When a surface Al atom (bonded to 3 O, and to Cl of the adsorbate; 0.2 Å above the adsorbate-free surface's top heavy atom) beside intact adsorbed Cl2 on clean α-Al₂O₃(0001) (adsorbate coverage of 0.73 per nm²) is calculated with HSE06 ΔSCF on r²SCAN+rVV10 geometries (remark: its lab check passed, but had no case like this; at best metastable, as a reacted form is lower), the XPS chemical shift of Al 2p3/2 from the substrate component is 0.31 eV.
When a surface Al atom (bonded to 6 Ru and 2 Al, and to F of the adsorbate; level with the adsorbate-free surface's top heavy atom; one of 2 alike) beside reacted CF3 (split into CF (on Ru) and 2 × F (on Al and Ru)) on bare RuAl(110) surface (adsorbate coverage of 1.00 per nm²) is calculated with r²SCAN ΔSCF on r²SCAN+rVV10 geometries (remark: its lab check passed, but had no case like this; other products may be lower), the XPS chemical shift of Al 2p3/2 from the substrate component is 0.86 eV, the initial-state Al 2p3/2 chemical shift referenced to the substrate signal is 0.78 eV and the final-state relaxation term in BE(Al 2p3/2) − BE(substrate Al 2p3/2) is 0.08 eV.
When a surface Al atom (bonded to 6 Ni and 2 Al, and to C and Al of the adsorbate; 0.3 Å above the adsorbate-free surface's top heavy atom) beside intact adsorbed AlMe3 on bare NiAl(110) surface (adsorbate coverage of 1.08 per nm²) is calculated with RPBE ΔSCF on r²SCAN+rVV10 geometries (remark: its lab check passed, but had no case like this), the XPS chemical shift of Al 2p3/2 from the substrate component is 0.26 eV.
We ran PBEsol ΔSCF on r²SCAN+rVV10 geometries on an Al atom (in AlCl; bonded to Cl, and to 3 Co of the surface) of reacted AlCl3 (split into AlCl (on Co) and 2 × Cl (on Co)) on uncovered (0001) face of cobalt (adsorbate coverage of 1.19 per nm²) (remark: not checked against measurements; other products may be lower) and found that its ΔE_B(Al 2p3/2) relative to Al bound to 3 Cl in AlCl₃(g), with the adsorbate-free work function φ added to the Fermi-referenced E_B is -4.28 eV.
When an Al atom (in C3H10AlN; bonded to H and N, and to Ni and Si of the surface) of reacted AlH3(NMe3) (split into C3H11AlN (on Ni and Si) and H (on Si)) on bare NiSi (010) substrate (Pnma axes, b < a, c) (adsorbate coverage of 0.89 per nm²) is calculated with PBEsol ΔSCF on r²SCAN+rVV10 geometries (remark: not checked against measurements; the thin slab distorts; the surface is metastable, as it has a lower form; other products may be lower), the core-level Al 2p3/2 binding-energy shift (relative to Al bonded to 3 H and N in gaseous AlH3(NMe3), after adding the adsorbate-free surface's work function) is -0.18 eV.
We ran HSE06 ΔSCF on r²SCAN+rVV10 geometries on a surface Al atom (bonded to 3 N, and to O of the adsorbate; level with the adsorbate-free surface's top heavy atom) beside intact adsorbed acetic acid on bare AlN(101̄0) surface (adsorbate coverage of 1.08 per nm²) (remark: its lab check passed, but had no case like this; at best metastable, as a reacted form is lower) and found that its XPS chemical shift of Al 2p3/2 from the substrate component is 0.56 eV.
We ran r²SCAN ΔSCF on r²SCAN+rVV10 geometries on an Al atom (bonded to 3 C, and to O of the surface) of intact adsorbed AlEt3 on α-cristobalite SiO2(101) with 4.9 single silanols per nm² (coverage 0.61 per nm²) (remark: not checked against measurements) and found that its shift in Al 2p3/2 binding energy from that of Al bonded to 3 C in triethylaluminium vapour is -1.37 eV, its initial-state part of the Al 2p3/2 shift (relative to Al bonded to 3 C in gaseous AlEt3) is -0.64 eV and its final-state (screening) part of the Al 2p3/2 shift (relative to Al bonded to 3 C in gaseous AlEt3) is -0.73 eV.
We ran r²SCAN ΔSCF on r²SCAN+rVV10 geometries on an Al atom (bonded to Cl, and to 3 Cu of the surface) of intact adsorbed AlCl on uncovered (111) face of copper (adsorbate coverage of 1.14 per nm²) (remark: not checked against measurements) and found that its core-level Al 2p3/2 binding-energy shift (relative to Al bonded to Cl in gaseous aluminium monochloride, after adding the adsorbate-free surface's work function) is -3.78 eV, its initial-state part of the Al 2p3/2 shift (relative to Al bonded to Cl in gaseous aluminium monochloride, after adding the adsorbate-free surface's work function) is 0.47 eV and its final-state (screening) part of the Al 2p3/2 shift (relative to Al bonded to Cl in gaseous aluminium monochloride, after adding the adsorbate-free surface's work function) is -4.25 eV.